F_O defect in a-Ga-Zn-O (Ga/Zn = 1/1), site: O, original bonds: O–Ga 1.85 Å, O–Ga 1.86 Å, O–Ga 1.87 Å | r2SCAN (remark: a learned potential made the glass; not checked against measurements; one site in one model) | Fermi level, counted upwards from the conduction band minimum, at which the ion takes two electrons and parts into a neutral O vacancy and a distant ion (charge +1) -0.06 eV
InP, molybdenum on the indium site, total magnetic moment 2 μB for q = +1 and 1 μB for q = 0 | DD-r²SCAN (remark: such values missed their lab check) | luminescence band width at 0 K for capture of an electron by the defect with charge +1 0.11 eV | emission FWHM at 0 K for hole capture in charge state 0 0.11 eV
AlN, magnesium-yttrium pair (Mg_Al–Y_Al), charge 0, spin 1/2, about Cs symmetry, nucleus: N with 4 Al at 1.85 to 1.91 Å, 2.8 Å from the atom with the most spin, mean of 2 alike | r²SCAN on HSE06 geometries | e²Qq/h (¹⁴N) 0.14 MHz | site spin magnetisation (Voronoi-cell integration) 0.046 electrons
a Si vacancy with added 4 H near the interface of SiO2 on the polar faces of 4H-SiC, 0.7 Å into the 4H-SiC from interface 1, the Si face, (0001), of 4H-SiC against SiO2 | HSE06 (remark: one site in one model; the defect moves or rebonds away from this site; includes a wider rearrangement of the stack; not checked against measurements) | passivation reaction energy E_r w.r.t. H2 molecules, with the Fermi energy at the centre of the 4H-SiC band gap (negative values exothermic) -5.79 eV